First-principles data

r2SCAN+rVV10 run on Cl8Cu2Ir (P-1) finished: atomic volume = 21.9 Å³/atom
r2SCAN+rVV10 run on AuGaTe (P2_1/c) finished: calculated direct band gap with SOC = 0.65 eV
r2SCAN+rVV10 run on Li2PaTe3 (C2/m) finished: Pa-site μ_spin magnitude (incl. SOC) = 0.96 μB
hybrid DFT (HSE06) run on Na2Au2SeS (Amm2) finished: calculated direct band gap = 3.05 eV, bandgap calculated with spin–orbit coupling (SOC) = 2.73 eV, calculated direct band gap with SOC = 2.96 eV
DFT (r2SCAN) run on F6HgKRb2 (P-1) finished: 2p orbital population per F atom (occupied states) = 5.7, mean energy of the filled fluorine 2p states measured from the valence band edge = -2.14 eV
r2SCAN+rVV10 run on FeSe2Ta (P2_1/c) finished: 3d orbital population per Fe atom (occupied states) = 6.7, centroid of the occupied Fe 3d PDOS (EF = 0) = -2.79 eV, 5d orbital population per Ta atom (occupied states) = 4.1, centroid of the occupied Ta 5d PDOS (EF = 0) = -3.29 eV, 4p orbital population per Se atom (occupied states) = 4.4, centroid of the occupied Se 4p PDOS (EF = 0) = -4.33 eV
DFT (r2SCAN) run on LaPt4Ag (F-43m) finished: atomic volume = 18.6 Å³/atom
r2SCAN + spin-orbit coupling run on C14H13IN2O5 (Cc) finished: spin splitting ΔEVB = 1 meV, spin-orbit-induced spin splitting in the conduction band = 0.00 meV
DFT (r2SCAN) run on Ag3Ga2Zn7 (P2/m) finished: 4p orbital population per Ga atom (occupied states) = 2.9, centroid of the occupied Ga 4p PDOS (EF = 0) = -3.65 eV
DFT (r2SCAN) run on In3Ni2Sc3 (P-62m) finished: ε2^inter(3 eV) = 12, ε2^inter(5 eV) = 7.4
r2SCAN+rVV10 shifted to the HSE06 gap run on Br6DyKMg (P-31c) finished: n(E ⊥ c) at 589 nm = 1.81, c-axis refractive index at 589 nm = 1.78
DFT (r2SCAN) run on C2CuGaV4 (P-6m2) finished: 4p orbital population per Ga atom (occupied states) = 2.3, centroid of the occupied Ga 4p PDOS (EF = 0) = -3.58 eV, 2p orbital population per C atom (occupied states) = 3.3, centroid of the occupied C 2p PDOS (EF = 0) = -4.69 eV
DFT (r2SCAN) run on CmZn3As3 (R-3) finished: abs(ms) on Cm (SOC) = 6.57 μB
DFT (r2SCAN) run on Rb2KPuF6 (C2/m) finished: on-site magnetic moment m_Pu = 4.36 μB
r2SCAN+rVV10 run on SeSi (C2) finished: elastic stiffness C46 = 3.5 GPa
r2SCAN+U run on AsBr3CaEu2 (P4/mmm) finished: mean combined spin moment of each Eu atom and the polarization it induces = 6.97 μB